| compound | space group | case | method | remark | result |
|---|---|---|---|---|---|
| Cd6Te5Se | Cm | +1.5% biaxial strain in the (010) plane | WC | - | calculated band gap 0.25 eV |
| Mg3Sc4Rh | P4/mmm | - | SevenNet-0 (machine-learned potential) | doubtful: it relaxed to a cell whose proportions differ from the given one's by over 8% | c44 21.66 GPa; VRH Poisson's ratio 0.397; v_L (polycrystal) 4.741 km s⁻¹; isotropic aggregate V_S 1.963 km s⁻¹; θ_D from elastic constants 237.6 K |
| GaAl7N4Sb4 | R3m | - | optB88-vdW | doubtful: it includes the strain energy of another functional's geometry | ΔH_f -0.61 eV atom⁻¹ |
| AlIn5P6 | P-31m | - | r²SCAN | - | DOS within ~0.4 eV of E_F 0.316 states/eV per atom; maximum zone-centre vibrational frequency of the computational cell 287.1 cm⁻¹ |
| LaFeC | P4/nmm | - | PBEsol | - | calculated band gap 0.00 eV |
| TiZr2Ag | Cmmm | - | r²SCAN | - | calculated band gap 0.00 eV |
| ScGaAlN3 | I4mm | -1.6% uniaxial strain along [001] | PBE0 | - | calculated lowest direct band-gap energy E_dir 2.726 eV |
| MgRh5 | R32 | at 12 GPa | HSE06 | - | calculated band gap 0.00 eV |